Simulation summary

[DFT (r2SCAN)] amorphous B70Si30 oxynitride with 50% N (remark: a learned potential made the glass): total dielectric constant (electronic + ionic) = 4.66
[DFT (r2SCAN)] a-(SiO2)0.667(Al2O3)0.167(Y2O3)0.167 (remark: a learned potential made the glass): total dielectric constant (electronic + ionic) = 8.17
[DFT (r2SCAN)] a-(SiO2)0.925(Al2O3)0.075 (remark: a learned potential made the glass): total dielectric constant (electronic + ionic) = 4.11
[DFT (r2SCAN)] a-Si30B15N55 (at.%, 2.791 g/cc) (remark: a learned potential made the glass): total dielectric constant (electronic + ionic) = 7.98